- Sr₂FeNbO₆ in P4/mmm, tetragonal, on the lattice of Sr2AlNbO6: GGA-PBE calculated band gap 0.00 eV; vs experiment: unstrained Sr2FeNbO6 (cubic double perovskite, Fm-3m): band gap 2.06 eV
- In2Al2NAs3 in Pm: DFT-LDA lattice constant a 5.413 Å, lattice constant b 3.802 Å, lattice constant c 8.023 Å, density 5.254 g/cm³, mean distance to the nearest neighbour 2.249 Å, β of the conventional cell 90.72 °
- Heusler MnCo2Ga in Fm-3m: GGA-PBEsol density 8.904 g/cm³, mean distance to the nearest neighbour 2.449 Å, lattice constant a 5.656 Å, mean distance from the Ga site to its 8 nearest neighbours 2.449 Å; vs experiment: a = 5.767 Å (Heusler)
- KLuTi₂O₆ in Amm2, orthorhombic: GGA-PBE lattice constant a 7.719 Å, lattice constant b 5.519 Å, lattice constant c 5.708 Å, density 5.542 g/cm³, mean distance to the nearest neighbour 1.994 Å
- C₁₁Si in Cm, monoclinic: r²SCAN mean electron effective mass 0.61 m_e
- In₂Al₂AsSb₃ in Pmm2, orthorhombic: LDA (VWN) (remark: doubtful: the gap is so narrow that the bands may be inverted) mean electron effective mass 0.03 m_e
- double perovskite LiLa₂RuO₆, -1.5% biaxial strain in the (010) plane: HSE06@PBE net magnetic moment 0.30 μB/atom
- Ge4SSe3 in Pm: DFT-LDA volume 21.0 Å³/atom